polar Pca2₁ phase of HfO2 with 18.8 cat.% Fe and compensating vacancies on 4.69% of O sites, stress-free, one quasi-random Hf26Fe6O61 cell, uniform polarization reversal through the tetragonal structure
functional: r²SCAN+rVV10
remark: not checked against measurements; the tetragonal structure is distorted; the reversed state isn't stable
barrier to reach the tetragonal phase: 30.6 meV per formula unit

the gas-phase reaction Pt(CO)3(NMe3) → Pt(CO)3 + NMe3
functional: ωB97M(2)//PBE0-D3(BJ)
remark: not checked against measurements
bond dissociation enthalpy at 298 K: 37.9 kJ/mol

CH3CH2CH(ads) → CH3CH2C(ads) + H(ads) on NiSi(111) with mixed Ni/Si termination
functional: optB88-vdW//rev-vdW-DF2
remark: not checked against measurements
reaction energy (each species adsorbed separately): 0.04 eV

a shorted capacitor of tetragonal (P4mm) PbTiO3 (001) between SrO-ended SrRuO3(001) electrodes, 25 cation planes thick, ending in TiO2, cubic perovskite SrRuO3 strained to fit the film, abrupt single-domain model
functional: r²SCAN+rVV10
remark: the same calculation in HSE06 missed its lab check; sensitive to spin; carriers spilled into the film in r2SCAN+rVV10, so barriers and fields reflect a pinned band edge, not the interface
electron barrier (interface that the polarization points away from): 1.74 eV
electron barrier (interface that the polarization points toward): -0.31 eV
hole barrier (interface that the polarization points away from): 0.22 eV
hole barrier (interface that the polarization points toward): 2.28 eV

clean TiN(100) surface, ordered monolayer of the thiol C6H6S (R-SH → RS* + ½ H2, R = phenyl), 4.48 molecules per nm², 2 per cell
functional: optB88-vdW on rev-vdW-DF2 geometries
remark: not checked against measurements; noisy by about 0.05 eV
work function of the uncoated surface: 3.19 eV

amorphous InGaZnO4 quenched at 3 K/ps, O atom (bonded to 1 In, 1 Ga and 2 Zn at 1.85 to 2.21 Å), defect-free, quenched sample 1
functional: LAK on r²SCAN geometries
remark: such values missed their lab check; a learned potential made the glass
quadrupole coupling C_Q of ¹⁷O: 3.10 MHz

LaPd2Si2 in No. 139, r2SCAN structure
functional: r²SCAN+SOC + Boltzmann transport with a constant mean free path
remark: the same calculation in r2SCAN missed its lab check
apparent carrier density from the size of the mean Hall coefficient at 295 K: 10.7 ×10²² cm⁻³
Hall mobility at 295 K per nm of mean free path: 0.476 cm²/(V s)

MoO2I2* → MoOI2* + O* on the Si-terminated tetragonal MoSi2(112) surface
functional: rev-vdW-DF2
remark: this method missed its lab check; the surface itself rearranges
activation barrier from the adsorbed reactant: 0.23 eV
energy of the transition state relative to the gas-phase reactant: -3.05 eV

low quartz (silicon(IV) oxide), H_i-C_O complex, net spin 0 μB at charge +1 and 1 μB at charge 0
functional: DD-r²SCAN
remark: such values missed their lab check
vertical emission energy if radiative (electron capture at charge +1): 6.28 eV
vertical photoionization energy (electron release from charge 0): 8.69 eV
vertical emission energy if radiative (hole capture at charge 0): 1.89 eV
vertical photoionization energy (hole release from charge +1): 4.30 eV

amorphous Si3N4 with 4.3 NH2 and 4.3 NH per nm², reaction N-H* + MoCp2H2 → N-MoH2(C5H5)* + CpH (MoCp2H2 = bis(cyclopentadienyl)dihydridomolybdenum) at a full inhibitor layer of acetylacetone (enol) (bound by Hacac + NH2* → C5H7O2* + NH3; 3.4 per nm²), less one molecule per cell,, 1.16 nm² cell
functional: HSE06-D3(BJ)//r²SCAN+rVV10
remark: not checked against measurements; its edge-sharing tetrahedra may be unusually reactive; one patch of a glass that a learned potential made; the slab has a lower form
reaction energy (from the separated reactants to the adsorbed products): 2.75 eV
reaction energy (from the separated reactants to the separated products): 2.03 eV

amorphous In-Ga-Zn oxide (In:Ga:Zn = 1:1:2), Ga atom (bonded to 5 O at 1.89 to 2.08 Å), defect-free, quenched sample 2
functional: LAK on r²SCAN geometries
remark: such values missed their lab check; a learned potential made the glass
quadrupole coupling C_Q of ⁷¹Ga: -11.3 MHz

bare Mo(110), reaction Hf(NMe2)4 → Hf(NMe2)3* + NMe2* (Hf(NMe2)4 = tetrakis(dimethylamido)hafnium) at a full inhibitor layer of butanethiol (bound by BuSH → C4H9S* + ½ H2; 5.9 per nm²), 1.54 nm² cell, gas at 10 Pa
functional: transition-state theory on rev-vdW-DF2//r²SCAN+rVV10
remark: not checked against measurements; a surface atom is drawn up, over an unknown barrier; from a constrained structure, not a true saddle; the final products' energy is unknown; with estimated vibrations
log10 of the net rate per site in s⁻¹, ignoring competing reactions (150 °C): -89.9
log10 of the net rate per site in s⁻¹, ignoring competing reactions (250 °C): -73.9
log10 of the net rate per site in s⁻¹, ignoring competing reactions (350 °C): -63.1